Simulation summary

Phosphorus incorporated on the boron sublattice (P_B) in cubic BAs (q = +2, without phonon-carrier scattering) was studied in HSE06 (partly with r²SCAN force constants) + T-matrix and Boltzmann transport (remark: the same calculation in r2SCAN missed its lab check on dopants that give free carriers; from a small supercell, whose images affect the defect strongly), where its threshold defect concentration (lowering the lattice thermal conductivity at 300 K by 10%) equals 1e+18 cm⁻³ and its threshold defect concentration (lowering the lattice thermal conductivity at 300 K by 50%) equals 1.3e+19 cm⁻³.
Ga on C's site in 4H-SiC in P63mc (4H polytype, hexagonal (h) C site, charge +2, 3 unpaired electrons, no free-carrier scattering, averaged over directions) was studied in PBEsol (partly with r²SCAN force constants) + T-matrix and Boltzmann transport (remark: the same calculation in r2SCAN missed its lab check on dopants that give free carriers; the defect's scattering is probably a little low; leaves out scattering by the defect's spin or reorientation; from a small supercell, whose images affect the defect strongly), where its threshold defect concentration (lowering the lattice thermal conductivity at 300 K by 10%) equals 1.3e+18 cm⁻³ and its threshold defect concentration (lowering the lattice thermal conductivity at 300 K by 50%) equals 4.1e+19 cm⁻³.
Within HSE06 (partly with r²SCAN force constants) + T-matrix and Boltzmann transport, Se on Ge's site in diamond-cubic Ge in Fd-3m (neutral) (remark: the same calculation in r2SCAN missed its lab check; rough, as its electronic state depends on the k-points; the force constants are rough) is found to have a threshold defect concentration (lowering the lattice thermal conductivity at 300 K by 10%) of 9.3e+18 cm⁻³ and a threshold defect concentration (lowering the lattice thermal conductivity at 300 K by 50%) of 1.5e+20 cm⁻³.
Within r²SCAN + T-matrix and Boltzmann transport, germanium incorporated on the aluminum sublattice (Ge_Al) in zinc-blende AlP in F-43m, cubic (q = +1, without phonon-carrier scattering) (remark: this method missed its lab check on dopants that give free carriers; the defect's scattering is probably a little low) is found to have a threshold defect concentration (lowering the lattice thermal conductivity at 300 K by 10%) of 1.3e+19 cm⁻³ and a threshold defect concentration (lowering the lattice thermal conductivity at 300 K by 50%) of 1.8e+20 cm⁻³.
Tin incorporated on the silicon sublattice (Sn_Si) in β-Si3N4 in P63/m, hexagonal (Sn shifted off its lattice site (interstitial-like, adjacent vacancy), net defect charge -2, no phonon scattering by carriers, direction-averaged) was studied in r²SCAN + T-matrix and Boltzmann transport (remark: this method missed its lab check on dopants that give free carriers; the defect's scattering is probably a little low; this method makes the pure crystal's conductivity far too high; a defect's relative effect may be much too large), where its threshold defect concentration (lowering the lattice thermal conductivity at 300 K by 10%) equals 2.4e+18 cm⁻³ and its threshold defect concentration (lowering the lattice thermal conductivity at 300 K by 50%) equals 3.4e+19 cm⁻³.
Rhenium incorporated on the aluminum sublattice (Re_Al) in AlN (defects with charge +2 and 2 unpaired electrons, no phonon scattering by free carriers, mean over crystal directions) was studied in PBEsol (partly with r²SCAN force constants) + T-matrix and Boltzmann transport (remark: the same calculation in r2SCAN missed its lab check on dopants that give free carriers; the defect's scattering is probably a little low; leaves out scattering by the defect's spin or reorientation), where its threshold defect concentration (lowering the lattice thermal conductivity at 300 K by 10%) equals 1.4e+18 cm⁻³ and its threshold defect concentration (lowering the lattice thermal conductivity at 300 K by 50%) equals 3e+19 cm⁻³.
Within HSE06 (partly with r²SCAN force constants) + T-matrix and Boltzmann transport, copper incorporated on the gallium sublattice (Cu_Ga) in GaP (q = -2, without phonon-carrier scattering) (remark: the same calculation in r2SCAN missed its lab check on dopants that give free carriers; the defect's scattering is probably a little low; the change in the bonds probably reaches beyond the atoms calculated) is found to have a threshold defect concentration (lowering the lattice thermal conductivity at 300 K by 10%) of 2.5e+19 cm⁻³ and a threshold defect concentration (lowering the lattice thermal conductivity at 300 K by 50%) of 3.5e+20 cm⁻³.
Within r²SCAN + T-matrix and Boltzmann transport, lithium incorporated on the aluminum sublattice (Li_Al) in alpha-Al2O3 (direction-averaged, defect charge -2, carrier-phonon scattering not included) (remark: this method missed its lab check on dopants that give free carriers; the defect's scattering is probably a little low) is found to have a threshold defect concentration (lowering the lattice thermal conductivity at 300 K by 10%) of 9.1e+19 cm⁻³.
Within PBEsol (partly with r²SCAN force constants) + T-matrix and Boltzmann transport, B on Ga's site in zinc-blende GaAs in F-43m (neutral) (remark: the same calculation in r2SCAN missed its lab check) is found to have a threshold defect concentration (lowering the lattice thermal conductivity at 300 K by 10%) of 2.7e+19 cm⁻³ and a threshold defect concentration (lowering the lattice thermal conductivity at 300 K by 50%) of 4.4e+20 cm⁻³.
Ruthenium incorporated on the boron sublattice (Ru_B) in cubic BN (q = +1, without phonon-carrier scattering) was studied in PBEsol (partly with r²SCAN force constants) + T-matrix and Boltzmann transport (remark: the same calculation in r2SCAN missed its lab check on dopants that give free carriers; the defect's scattering is probably a little low; from a small supercell, whose images affect the defect strongly), where its threshold defect concentration (lowering the lattice thermal conductivity at 300 K by 10%) equals 3.3e+18 cm⁻³ and its threshold defect concentration (lowering the lattice thermal conductivity at 300 K by 50%) equals 6.3e+19 cm⁻³.
Within HSE06 (partly with r²SCAN force constants) + T-matrix and Boltzmann transport, potassium incorporated on the indium sublattice (K_In) in bixbyite In2O3 (In site with S6 symmetry, charge state -2, free-carrier scattering neglected) (remark: the same calculation in r2SCAN missed its lab check on dopants that give free carriers; the defect's scattering is probably a little low) is found to have a threshold defect concentration (lowering the lattice thermal conductivity at 300 K by 10%) of 9.3e+19 cm⁻³.
Within r²SCAN + T-matrix and Boltzmann transport, lanthanum incorporated on the germanium sublattice (La_Ge) in zinc-blende GeSi (ordered approximant, charge state q = -1, La off-centering with interstitial–vacancy pair character, electron–phonon scattering not included) (remark: this method missed its lab check on dopants that give free carriers; the real, disordered material conducts heat much less well; rough, as an atom is too loosely held to be harmonic) is found to have a threshold defect concentration (lowering the lattice thermal conductivity at 300 K by 10%) of 5.2e+17 cm⁻³ and a threshold defect concentration (lowering the lattice thermal conductivity at 300 K by 50%) of 8.8e+18 cm⁻³.